First-principles data

DFT (PBE) gives layered hexagonal AlN (+2.4% strain along the [0001] axis, no transverse cell relaxation) an avg. NN distance r$_{NN}$ of 1.912 Å, a minimum distance from N to its nearest neighbors of 1.912 Å and a longest N–X distance (X = first-shell neighbor) of 2.144 Å.
GFN1-xTB (tight binding) gives Mo2S3Se (P3m1) (+1.5% biaxial strain in the (0001) plane) (remark: doubtful: it relaxed to a cell whose proportions differ from the given one's by over 8%) an average electron effective mass of 0.79 m₀.